| crystal | space group | functional | E_form [eV atom⁻¹] |
|---|---|---|---|
| Hf3InO | Cmcm | PBEsol | -1.18 |